| formula | space group | theory | remark | maximum zone-center phonon frequency (no LO-TO splitting) [cm⁻¹] |
|---|---|---|---|---|
| Sn3Te4 | R-3m, No. 166 | r²SCAN+rVV10 | without LO-TO splitting | 167 |